Simulation summary

## monoclinic Ga3P2As (Cc)
HISS results
theoretical energy gap: 2.4 eV

## GaS (R-3m), B substituting for S, 1 in 14
r²SCAN+D3(BJ) results
lattice parameter a: 3.611 Å
lattice constant c: 22.60 Å
lattice volume change on a per-atom basis: -1.308 %

## tetragonal La3YGa4 (P4/mmm), neutral vacancy on the La sublattice (V_La) (8-fold site), 32-atom cell, μi = μi(pure element)
DFT-HSE06 results
remark: doubtful: it includes the strain energy of another functional's geometry
E_f: 2.5 eV

## La3Y3PSb5 (P1)
LAK results
theoretical energy gap: 0.0 eV

## NbPt6In (P4/mmm), neutral C interstitial, 32-atom cell
DFT-PBEsol results
density of states within about 0.4 eV of the Fermi energy: 0.598 states/eV per atom

## orthorhombic Ca2MnO4 (Pbam)
DFT-r2SCAN results
mean atomic volume: 12 Å³/atom

## Cd3Zn2Te5 (Cm)
DFT-HSE06 results
mean atomic volume: 33 Å³/atom

## orthorhombic La2OSe2 (Cmc21), (110) surface plane, slab thickness = 4.0 Å
PBEsol+D3(BJ) results
theoretical Eg^dir: 1.969 eV